Computed values

- TaNiSi$_3$ (P2/m): PBEsol average of the 14 shortest interatomic distances from the Ta site 2.907 Å